DFT results

a KNbO3(001) thin-film capacitor (polar tetragonal P4mm phase) with Ru-terminated RuAl(001) electrodes at zero bias (short circuit) (16 cation planes thick, ending in NbO2 below and KO above, CsCl-type RuAl strained to fit the film, abrupt single-domain model, polarized toward the top interface, planes counted from the interface that the polarization points away from) was studied in r²SCAN+rVV10 (remark: not checked against measurements; the electrode is strained by up to 5.8%), where its out-of-plane polar cation–anion displacement in cation layer 1 equals 0.02 Å, its out-of-plane polar cation–anion displacement in cation layer 2 equals 0.10 Å, its out-of-plane polar cation–anion displacement in cation layer 3 equals 0.11 Å, its out-of-plane polar cation–anion displacement in cation layer 4 equals 0.07 Å, its out-of-plane polar cation–anion displacement in cation layer 5 equals 0.11 Å and its out-of-plane polar cation–anion displacement in cation layer 6 equals 0.06 Å.